| formula | symmetry | method | result |
|---|---|---|---|
| K3Sc2TiTe6 | No. 12 | r²SCAN+rVV10 shifted to the HSE06 gap | refractive index along c* at a wavelength of 589 nm 2.68; RI at 589 nm (vibration direction 27° from b) 3.28; refractive index at 589 nm in a direction 27° from the a axis 3.41 |
| Bi14O16(SO2)(SO4)4 | No. 5 | r²SCAN shifted to the HSE06 gap | refractive index at 589 nm in a direction 7° from the a axis 2.23; index of refraction along b at a wavelength of 589 nm 2.30; refractive index approximately perpendicular to (001) at a wavelength of 589 nm 2.37 |
| PbCdIn2Br6 | No. 99 | r²SCAN+rVV10 shifted to the HSE06 gap | index of refraction at 589 nm for light polarized perpendicular to the c-axis 2.22; refractive index for 589 nm light polarised parallel to the c-axis 2.23 |
| LiCuSn2Cl6 | R3 | r²SCAN+rVV10 shifted to the HSE06 gap | index of refraction at 589 nm for light polarized perpendicular to the c-axis 2.09; refractive index for 589 nm light polarised parallel to the c-axis 2.01 |
| K3PuO4(OH)2·2H2O | No. 14 | r²SCAN shifted to the HSE06 gap | index of refraction at 589 nm for light polarized 39° from the c-axis 1.71; index of refraction along b at a wavelength of 589 nm 1.81; refractive index at 589 nm in a direction 12° from the a axis 1.92 |
| Li3YTe3 | No. 148 | r²SCAN+rVV10 shifted to the HSE06 gap | index of refraction at 589 nm for light polarized perpendicular to the c-axis 2.67; refractive index for 589 nm light polarised parallel to the c-axis 2.70 |
| InIBr | No. 5 | r²SCAN+rVV10 shifted to the HSE06 gap | index of refraction along b at a wavelength of 589 nm 2.23; refractive index at 589 nm in a direction 3° from the a axis 2.26; refractive index approximately perpendicular to (001) at a wavelength of 589 nm 2.26 |
| ZnNiSnO(PO4)2 | No. 62 | r²SCAN+U shifted to the HSE06 gap | a-axis refractive index at 589 nm 1.73; index of refraction along b at a wavelength of 589 nm 1.74; refractive index for 589 nm light polarised parallel to the c-axis 1.69 |
| Bi4HgS7 | Cm | r²SCAN+rVV10 shifted to the HSE06 gap | refractive index along c* at a wavelength of 589 nm 3.85; a-axis refractive index at 589 nm 4.24; index of refraction along b at a wavelength of 589 nm 4.47 |
| Na2Cu2NpS4 | No. 12 | r²SCAN shifted to the HSE06 gap | refractive index along c* at a wavelength of 589 nm 2.55; index of refraction along b at a wavelength of 589 nm 3.00; a-axis refractive index at 589 nm 3.46 |
| Cs2Y2Te3Se | P3m1 | r²SCAN shifted to the HSE06 gap + spin-orbit coupling | index of refraction at 589 nm for light polarized perpendicular to the c-axis 2.78; refractive index for 589 nm light polarised parallel to the c-axis 2.59 |
| Cs4Na2BiAs | No. 187 | r²SCAN+rVV10 shifted to the HSE06 gap | index of refraction at 589 nm for light polarized perpendicular to the c-axis 2.93; refractive index for 589 nm light polarised parallel to the c-axis 3.27 |
| LaEu3V4O16 | No. 21 | r²SCAN shifted to the HSE06 gap | a-axis refractive index at 589 nm 2.12; index of refraction along b at a wavelength of 589 nm 1.93; refractive index for 589 nm light polarised parallel to the c-axis 1.94 |
| K2MgCuH5 | Cmc21 | r²SCAN shifted to the HSE06 gap | a-axis refractive index at 589 nm 2.05; index of refraction along b at a wavelength of 589 nm 1.86; refractive index for 589 nm light polarised parallel to the c-axis 1.85 |
| Tl2TcCl2F4 | C2/m | r²SCAN shifted to the HSE06 gap | index of refraction at 589 nm for light polarized 25° from the c-axis 1.88; index of refraction along b at a wavelength of 589 nm 1.93; refractive index at 589 nm in a direction 22° from the a axis 2.05 |
| Mg2PaN3 | Immm | r²SCAN shifted to the HSE06 gap | a-axis refractive index at 589 nm 2.74; index of refraction along b at a wavelength of 589 nm 2.67; refractive index for 589 nm light polarised parallel to the c-axis 2.55 |